Calculations on cleavage on the (001) plane of Al3Nb [I4/mmm, no. 139] (D022 structure, cut between atomic planes 2.14 Å apart, with Al outermost on one side and Nb and Al on the other) with PBEsol on rescaled r²SCAN geometries (remark: not checked against measurements; may depend on the slab's thickness) yield a relaxed cleavage energy (sum over both faces, 1×1 cell) of 4.50 J m-2. Calculations on a Zn atom (bonded to 4 O and 1 H; to 5 O without the defect; 1.76 Å from the defect) at an O vacancy holding one H (charge -1; as H on metal; the missing O was bonded to 1 In, 1 Ga and 1 Zn; nearest metals In at 1.7 Å, Ga at 1.8 Å, Zn at 2.1 Å, Zn at 2.8 Å and Ga at 3.1 Å) in amorphous InGaZnO4 (cooled at 3 K/ps) with DFT (r2SCAN) (remark: not checked against measurements; a learned potential made the glass; metals trap two of the electrons, and in HSE06 such forms are almost never as stable as charge +1; without the cell's charged background, about 0.2 eV higher per unit of positive charge; with the core hole its sign may differ) yield a ΔEB(Zn 1s, initial state) with respect to the pristine-film Zn average of 0.14 eV and a Zn 1s binding energy shift without final-state effects, relative to the same atom in the absence of the defect of -0.03 eV. With PBEsol + Boltzmann transport with a constant mean free path, we obtain for monoclinic Bi2Pd (structure optimized with r2SCAN, axes chosen so that a > c > b) (remark: not checked against measurements) an orbital magnetoresistance with the field perpendicular to the current (three-axis average, field × mean free path = 100 T nm) of 3.5 %, an orbital magnetoresistance with the field perpendicular to the current (three-axis average, field × mean free path = 1000 T nm) of 69 %, an orbital magnetoresistance with field parallel to current (average of three axes, B times mean free path = 100 T nm) of 1.8 % and an orbital magnetoresistance with field parallel to current (average of three axes, B times mean free path = 1000 T nm) of 33 %. Calculations on the gas-phase reaction TiEt(OMe)3 → TiH(OMe)3 + C2H4 with ωB97M-V//PBE0-D3(BJ) (remark: not checked against measurements) yield a ΔH‡ (298 K), one step of 154.1 kJ/mol, a Δ‡G (one step, 298 K, 1 bar) of 161 kJ/mol, a Δ‡G (one step, 500 K, 1 bar) of 163 kJ/mol and a Δ‡G (one step, 700 K, 1 bar) of 165 kJ/mol. With r²SCAN-D4//ωB97X-D3(BJ), we obtain for the gas-phase reaction SiCl3(CH2CH2CH3) + Si(NH2)(OSiH3)3 → Si(OSiH3)3(NHSiCl2(CH2CH2CH3)) + HCl (second reactant: a molecular model of an amino group on oxide; surface modeled: silicon oxynitride) (remark: not checked against measurements) a molar reaction enthalpy ΔrH at T = 298 K of 8.8 kJ/mol. Calculations on an O atom (neighbours Zn at 1.97 Å (which has 4 O), Zn at 2.03 Å (5 O), In at 2.21 Å (6 O), In at 2.22 Å (6 O); 3.74 Å from the defect) at an O vacancy (charge +2; the missing O was bonded to 3 In; nearest metals In at 2.1 Å, In at 2.3 Å, In at 2.9 Å, Zn at 2.9 Å and Zn at 3.1 Å) in a-InZnO (In:Zn = 1:5) with DFT (r2SCAN) (remark: such values missed their lab check; a learned potential made the glass; includes a lasting rearrangement of the glass) yield an electric quadrupole coupling constant C_Q of the O-17 nucleus of -2.68 MHz and an electric-field-gradient (EFG) asymmetry η of 0.40. With RPBE at r²SCAN's lattice, we obtain for a nearest-neighbor C_Al–C_O pair in alpha-Al2O3 [R-3c, no. 167] (charge -3, C1 symmetry, local vibrational mode: the only one, mainly a stretch of C-C) (remark: its lab check passed, but had no case like this) a harmonic frequency of 1864 1/cm. With transition-state theory with Eckart tunneling on PBE0-D3(BJ)//ωB97X-D3(BJ), we obtain for the metathesis reaction MoO2Cl2 + SiH2I2 → MoO2ClI + SiH2ClI in the gas phase (remark: not checked against measurements) a log10(k∞/cm³ molecule⁻¹ s⁻¹) at 100 °C of -27.4, a log10(k∞/cm³ molecule⁻¹ s⁻¹) at 200 °C of -24.8, a log10(k∞/cm³ molecule⁻¹ s⁻¹) at 300 °C of -23.2 and a log10(k∞/cm³ molecule⁻¹ s⁻¹) at 400 °C of -22.0.